Simulation summary

Formula & Space group & System & Theory & Volume [Å³ per atom] \\
\hline
PbSiGe2 & C2/m & +2% uniaxial strain along [010] & DFT (PBEsol) & 26.2 \\
Ca1 Cl1 Se1 Tl1 & R3m & - & rVV10 & 29.9 \\